formula	symmetry	method	remark	result
InBAsSb	P3m1	PBE+D3	doubtful	Voigt–Reuss–Hill shear modulus 37.99 GPa; modulus of elasticity (Hill average) 95.69 GPa; stiffness matrix element C11 115.0 GPa; stiffness matrix element C12 39.97 GPa; stiffness matrix element C13 29.69 GPa; stiffness matrix element C33 174.3 GPa
In₃PAs₂	I4̄m2	PET-OMAD-S (machine-learned potential)	-	Voigt–Reuss–Hill shear modulus 26.80 GPa; modulus of elasticity (Hill average) 69.34 GPa; stiffness matrix element C11 99.05 GPa; stiffness matrix element C12 24.30 GPa; stiffness matrix element C13 44.49 GPa; stiffness matrix element C33 78.86 GPa
PbGe2Se3	P-3m1	GGA-PBE	-	Voigt–Reuss–Hill shear modulus 37.15 GPa; modulus of elasticity (Hill average) 90.45 GPa; stiffness matrix element C11 98.91 GPa; stiffness matrix element C12 21.98 GPa; stiffness matrix element C13 37.20 GPa; stiffness matrix element C33 89.84 GPa
cubic KCdF₃	Pm3̄m	GGA-PBEsol	-	Voigt–Reuss–Hill shear modulus 22.14 GPa; modulus of elasticity (Hill average) 59.41 GPa; stiffness matrix element C11 120.1 GPa; stiffness matrix element C12 33.53 GPa; stiffness matrix element C44 13.64 GPa; νH 0.341